At the PBE0 level, Ti2Tl2AsPSe10 (Cm) (remark: doubtful: it includes the strain energy of another functional's geometry) shows a mixing enthalpy with respect to P-1 TlTiPSe5 and P-1 TlTiAsSe5 of 0.274 meV per atom.